Computed values

We ran PBEsol on HSE06 geometries on a Tc dopant on a Zn site in wurtzite zinc monoxide (space group P6_3mc) (charge +3, spin 1, about C3v symmetry, nucleus: Tc with 5 O at 1.83 to 2.11 Å, part of the defect and with the most spin) (remark: transition-metal guests' couplings missed their lab check; the orbital term is left out, and may be large) and found that its A_iso(⁹⁹Tc) is -217 MHz and its ⁹⁹Tc dipolar hyperfine constant b (A∥ = a + 2b) is 58.3 MHz.